Computed values

Calculations on antimony sulfide (#62) (scheme: MBD-FI, parts: chains) with HSE06+TS (on r²SCAN+D3's structures) yield an interchain binding energy (HSE06+TS) of 387 meV/Å.